Simulation summary

Task: estimate the DFT (PBEsol) result for Ta₂Hf₂CN₂ in Imm2, orthorhombic.
Answer: V/N 13 Å³ per atom

Q: What does r2SCAN meta-GGA give for AgLi₃Sr₂Ba₂As₄ in Imm2, orthorhombic?
A: The V/N is 26 Å³ per atom.

Task: estimate the B3PW91 result for CsNaLiP in R3m.
Answer: V/N 31 Å³ per atom

Task: estimate the PET-OMAD-S (machine-learned potential) result for AlGa₃Sb₄ in P4̄3m, cubic (at p = 8 GPa).
Answer: V/N 25 Å³ per atom